Within OFR2, Nb₆Pt₇ in R3̄m (remark: doubtful: it includes the strain energy of another functional's geometry) is found to have a ΔHf of -0.47 eV atom⁻¹.
Within DFT-PBEsol, Na2LaYTe4 in P2/m is found to have a ΔHf of -1.33 eV atom⁻¹.
Within vdW-DF2, RbSbTe₂ in R3m is found to have a ΔHf of -0.60 eV atom⁻¹.
Mg₂Sc₂Co in I4/mmm was studied in DFT-PBEsol, where its ΔHf equals -0.19 eV atom⁻¹.
HgIn₄P₄Te in R3m was studied in DFT-PBEsol, where its ΔHf equals -0.16 eV atom⁻¹.
Zn2PtO4 in Imma (Imma order with 46% unlike pairs) was studied in RPA@r²SCAN, where its ΔHf equals -0.94 eV atom⁻¹.
Within DFT (r2SCAN), MnRhCoGe in F4̄3m is found to have a ΔHf of -0.43 eV atom⁻¹.
Within PET-MAD-S 1.6 (machine-learned potential), ScAl₂BN₄ in R3m is found to have a ΔHf of -1.25 eV atom⁻¹.
Au₂Ge in Fm3̄m was studied in DFT (r2SCAN), where its ΔHf equals 0.12 eV atom⁻¹.
Within r²SCAN+rVV10, HgFeRh₄Al₂ in P4/mmm is found to have a ΔHf of -0.56 eV atom⁻¹.
Sc₄SiPS₂ in Cccm was studied in BEEF-vdW (remark: doubtful: it includes the strain energy of another functional's geometry), where its ΔHf equals -1.53 eV atom⁻¹.
Within PBEsol+D3(BJ), In₃AlSb₂As₂ in P3m1 is found to have a ΔHf of -0.06 eV atom⁻¹.
Ag₂ZnGeS₂Se₂ in Fmm2 was studied in DFT (LDA) (remark: doubtful: it includes the strain energy of another functional's geometry), where its ΔHf equals -0.29 eV atom⁻¹.
W₂CoIrSi₂ in R3̄m was studied in RPA@r²SCAN, where its ΔHf equals 0.25 eV atom⁻¹.
Within PET-MAD-S 1.6 (machine-learned potential), Hg₄Se₃Te in R3m is found to have a ΔHf of -0.24 eV atom⁻¹.
Within DFT-PBEsol, BaMg₂Cd₃ in P4/mmm is found to have a ΔHf of -0.17 eV atom⁻¹.
Within SevenNet-0 (machine-learned potential), CuIn₅S₄Se₄ in P4̄2m is found to have a ΔHf of -0.52 eV atom⁻¹.
Within rev-vdW-DF2, AuFeClBr₃ in P1 is found to have a ΔHf of -0.52 eV atom⁻¹.
Co₂IrNi₃Ga₂ in P4̄m2 was studied in hybrid DFT (HSE06) (remark: doubtful: it includes the strain energy of another functional's geometry), where its ΔHf equals -0.32 eV atom⁻¹.
Hf₄S₂Se₅Te in P3m1 was studied in MS1 (remark: doubtful: it includes the strain energy of another functional's geometry), where its ΔHf equals -1.35 eV atom⁻¹.
Within PET-MAD-S 1.6 (machine-learned potential), ZnNbF₆ in Fm3̄m is found to have a ΔHf of -2.94 eV atom⁻¹.
MoCu in Pnma was studied in hybrid DFT (HSE06) (remark: doubtful: it includes the strain energy of another functional's geometry), where its ΔHf equals 0.36 eV atom⁻¹.
Within DFT (r2SCAN), IrAl8 in I4/mmm is found to have a ΔHf of -0.24 eV atom⁻¹.
Within DFT (r2SCAN), K2PdS2 in Immm is found to have a ΔHf of -1.09 eV atom⁻¹.
Sn₂Ge₂Si₃ in R3m was studied in DFT (r2SCAN), where its ΔHf equals 0.11 eV atom⁻¹.
Pb3RuFe2O9 in P4/mmm was studied in DFT-PBEsol, where its ΔHf equals -1.18 eV atom⁻¹.
NaTaO₂ in R3m was studied in DFT (LDA), where its ΔHf equals -2.55 eV atom⁻¹.
Within DFT-PBEsol, HfZrSn₂O₈ in P422 is found to have a ΔHf of -2.59 eV atom⁻¹.
Within BEEF-vdW, GeGaSbSe in P3m1 is found to have a ΔHf of -0.24 eV atom⁻¹.
Zr₃CoPd₂Ge₃ in Amm2 was studied in DFT (r2SCAN), where its ΔHf equals -0.81 eV atom⁻¹.
VRuCu₂ in P4/mmm was studied in PET-OMat-S (machine-learned potential), where its ΔHf equals 0.01 eV atom⁻¹.
Within DFT (r2SCAN), WNi₈ in I4/mmm is found to have a ΔHf of -0.01 eV atom⁻¹.